{"compound": "methylated amorphous SiO2 with 2.8 Si-CH3/nm² and 1.4 OH/nm² (model of SiOCH)", "system": "reaction O-[C3H9Si]* + Si2Cl6 → O-Si(SiCl3)Cl2* + [C3H9Si]Cl at a full inhibitor layer of (dimethylamino)trimethylsilane (bound by SiMe3(NMe2) + H* → SiC3H9* + C2H7N; 0.7 per nm²), 1.45 nm² supercell", "method": "r2SCAN+rVV10", "remark": "not checked against measurements; an unconfirmed saddle; one patch of a glass that a learned potential made; the slab may have a lower form", "energy of the transition state with respect to the separated reactants [eV]": 1.95, "ETS − EIS, with the adsorbed state as initial state (IS) [eV]": 2.45}
{"compound": "amorphous Al2O3 with 7.2 OH/nm²", "system": "reaction O-H* + MoOCl4 → O-MoOCl3* + HCl at a full inhibitor layer of (dimethylamino)trimethylsilane (bound by SiMe3(NMe2) + H* → SiC3H9* + C2H7N; 2.7 per nm²), less one molecule per cell,, 1.11 nm² supercell", "method": "r2SCAN+rVV10", "remark": "not checked against measurements; one patch of a glass that a learned potential made; the slab has a lower form", "energy of the transition state with respect to the separated reactants [eV]": -0.72, "ETS − EIS, with the adsorbed state as initial state (IS) [eV]": 0.12, "ΔETS = ETS(with inhibitor) − ETS(without inhibitor), best site on each surface [eV]": 0.55, "energy of the adsorbed products relative to the separated reactants [eV]": -1.40, "overall reaction energy, separated reactants to separated products [eV]": -1.16}
{"compound": "bare Ru(0001)", "system": "reaction Ru(EtCp)2 → C14H17Ru* + H* (by C-H scission; Ru(EtCp)2 = bis(ethylcyclopentadienyl)ruthenium) at a full inhibitor layer of iodoethane (bound by EtI → C2H4* + I* + ½ H2; 2.5 per nm²), less one molecule per cell,, 1.57 nm² cell", "method": "r2SCAN+rVV10", "remark": "not checked against measurements", "energy of the transition state with respect to the separated reactants [eV]": -1.12, "ETS − EIS, with the adsorbed state as initial state (IS) [eV]": 0.23, "ΔETS = ETS(with inhibitor) − ETS(without inhibitor), best site on each surface [eV]": 1.18, "energy of the adsorbed products relative to the separated reactants [eV]": -1.94}
{"compound": "amorphous Si3N4 with 4.3×10¹⁴ cm⁻² NH2 and 4.3×10¹⁴ cm⁻² NH", "system": "reaction [C2H3O2]* + MoO2Cl2 → Cl* + [C2H3O2]MoO2Cl at a full inhibitor layer of acetic acid (bound by AcOH + NH2* → C2H3O2* + NH3; 4.3 per nm²), 1.16 nm² supercell", "method": "ωB97M-V//r2SCAN+rVV10", "remark": "not checked against measurements; from a constrained structure, not a true saddle; its edge-sharing tetrahedra may be unusually reactive; one patch of a glass that a learned potential made; the slab has a lower form", "energy of the transition state with respect to the separated reactants [eV]": 0.79, "ETS − EIS, with the adsorbed state as initial state (IS) [eV]": 1.87}
{"compound": "amorphous HfO2 with 6.7 OH/nm²", "system": "reaction O-H* + Hf(NMe2)4 → O-Hf(NMe2)3* + HNMe2 (Hf(NMe2)4 = tetrakis(dimethylamido)hafnium) at a full inhibitor layer of trimethoxy(phenyl)silane (bound by SiPh(OMe)3 + H* → SiC8H11O2* + CH4O; 2.5 per nm²), less one molecule per cell,, 1.19 nm² supercell", "method": "r2SCAN+rVV10", "remark": "not checked against measurements; a higher saddle may lie on the way; a surface atom is drawn up, over an unknown barrier; an unconfirmed saddle; one patch of a glass that a learned potential made; the reference layer relaxed to a lower form", "energy of the transition state with respect to the separated reactants [eV]": -0.01, "ETS − EIS, with the adsorbed state as initial state (IS) [eV]": 0.96, "ΔETS = ETS(with inhibitor) − ETS(without inhibitor), best site on each surface [eV]": 2.05}
{"compound": "bare TiN(100) slab", "system": "reaction Ru(PhEt)(Et-chd) → Ru(PhEt)* + Et-chd* (Ru(PhEt)(Et-chd) = (1-ethyl-1,4-cyclohexadiene)(ethylbenzene)ruthenium) at a full inhibitor layer of trimethoxy(propyl)silane (bound by Si(nPr)(OMe)3 → SiC5H13O2* + CH3O*; 1.7 per nm²), less one molecule per cell,, 1.78 nm² supercell", "method": "r2SCAN+rVV10", "remark": "not checked against measurements; from a constrained structure, not a true saddle; the top may be a constrained point on the way into the layer", "energy of the transition state with respect to the separated reactants [eV]": 0.00, "ΔETS = ETS(with inhibitor) − ETS(without inhibitor), best site on each surface [eV]": -0.11}
{"compound": "bare Mo(110) slab", "system": "reaction HfCl4 → HfCl4* (between the inhibitors) at a full inhibitor layer of (dimethylamino)trimethylsilane (bound by SiMe3(NMe2) → SiC5H14N* + ½ H2; 2.0 per nm²), 1.54 nm² supercell", "method": "r2SCAN+rVV10", "remark": "not checked against measurements; the inhibitors move aside, over an unknown barrier; the top may be a constrained point on the way into the layer", "energy of the transition state with respect to the separated reactants [eV]": -0.25, "ETS − EIS, with the adsorbed state as initial state (IS) [eV]": 0.21}
{"compound": "bare W(110)", "system": "reaction AlMe2(OiPr) → AlC4H10O* + CH3* (AlMe2(OiPr) = isopropoxodimethylaluminium) at a full inhibitor layer of acetylacetone (enol) (bound by Hacac → C5H7O2* + ½ H2; 2.7 per nm²), 1.48 nm² cell", "method": "r2SCAN+rVV10", "remark": "not checked against measurements; from a constrained structure, not a true saddle", "energy of the transition state with respect to the separated reactants [eV]": 1.16, "ETS − EIS, with the adsorbed state as initial state (IS) [eV]": 1.76, "ΔETS = ETS(with inhibitor) − ETS(without inhibitor), best site on each surface [eV]": 4.14}
{"compound": "bare Cu(111)", "system": "reaction [C2H3O2]* + Hf(MeCp)2Me(OMe) → Me* + [C2H3O2]Hf(MeCp)2(OMe)* (Hf(MeCp)2Me(OMe) = methoxo(methyl)bis(methylcyclopentadienyl)hafnium) at a full inhibitor layer of acetic acid (bound by AcOH → C2H3O2* + ½ H2; 6.7 per nm²), less one molecule per cell,, 1.48 nm² cell", "method": "r2SCAN+rVV10", "remark": "not checked against measurements; an unconfirmed saddle", "energy of the transition state with respect to the separated reactants [eV]": 0.53, "ETS − EIS, with the adsorbed state as initial state (IS) [eV]": 1.30}
{"compound": "Si(111) with one H on each top Si atom", "system": "etch step (*Si)2SiBr2 + Br(g) → (*Si)SiBr3 + *Si• (Br• breaking the Si-Si back bond; once the site has reacted with 1 HBr), 1.15 nm² surface cell", "method": "rev-vdW-DF2//r2SCAN+rVV10", "remark": "r2SCAN+rVV10 missed its lab check on barriers; its electronic state is in doubt; semilocal DFT tends to lower or remove radicals' barriers; the path was followed in a higher electronic state; the saddle covers only a later part of the step; without the halogen atom's spin-orbit coupling", "ETS − E_separated reactants [eV]": -0.94}
{"compound": "a-Si:H with C_H = 10 at.% (simulation cell: H12Si108)", "system": "reaction Si-H + H2 → Si-H + H2 of one molecule with one Si-H bond, at one 1.5 Å bond picked for a low transition state, with the attacked Si bonded to 1 H and 3 Si, and the leaving H to 1 Si", "method": "r2SCAN on r2SCAN+rVV10 geometries", "remark": "barely checked against measurements; a learned potential made the glass; other bonds change too; some cells of the glass have a lower form; probably about 0.2 eV too low, to judge by coupled cluster on molecules; the highest of 2 saddles; a higher saddle may lie on the way", "saddle-point energy (isolated molecule + pristine glass taken as zero) [eV]": 2.07}